First-principles data

Pb₃SnTe₄ [R3̄m] was studied in evGW0@r2SCAN, where its computed widest band gap in the vicinity of the Fermi level equals 0.767 eV and its computed energy separation between the highest filled and lowest empty states equals 0.767 eV.

Within rev-vdW-DF2, ZnGa2S4 [Cm] is found to have an a of 6.394 Å, a b-axis lattice constant of 3.698 Å, a cell parameter along the c axis of 12.15 Å, a theoretical density of 3.911 g/cc, an average nearest-neighbor distance ⟨dNN⟩ of 2.322 Å and an average distance between S and its 3 nearest neighbours of 2.374 Å. As measured, ZnGa2S4 (phase not stated) has a density of 3.8 g/cm³ (structure assignment uncertain).

Pd substituting for Zn in Ti2ZnN [P63/mmc] (1 in 8) was studied in optB88-vdW, where its density of states within about 0.4 eV of the Fermi energy equals 0.617 states/eV per atom.

Within r²SCAN, the Ag₈Cu (0001) surface [R3̄] (thickness t = 13.8 Å) is found to have a density of states within about 0.2 eV of the Fermi energy of 0.307 states/eV per atom.

Within MVS, P substituting for S in Ca2BiS [R-3m] (1 in 7) is found to have a density of states within about 0.4 eV of the Fermi energy of 0.079 states/eV per atom.

A (100) film of CuGa2AsTe2 (about 10 Å thick (on the ordered crystal's own axes)) was studied in HSE, where its computed direct gap Eg,dir equals 0.410 eV.

Co₂FeSi₂ [Pmma] was studied in optB86b-vdW, where its total magnetic moment per atom equals 0.4 μ_B/atom.

Al substituting for Ga (site 2 of 2) in Sc9Ga3O2 [P-3m1] (1 in 6) was studied in r²SCAN, where its substitutional energy equals 0.3 eV.

AuBiCa [Cmc2₁] was studied in GGA-PBEsol, where its density of states within about 0.4 eV of the Fermi energy equals 0.218 states/eV per atom.

Within rVV10, NiSi₂Y₂ [C2/m] is found to have a density of states within about 0.4 eV of the Fermi energy of 0.661 states/eV per atom.

NbAu2 [P6/mmm] was studied in WC, where its density of states within about 0.2 eV of the Fermi energy equals 0.320 states/eV per atom and its mean carrier speed at the Fermi energy equals 6.039 10⁵ m/s.

The (110) surface of RhCo3 [P4/mmm] (3.6 Å film) was studied in r²SCAN, where its work function Φ equals 4.6 eV.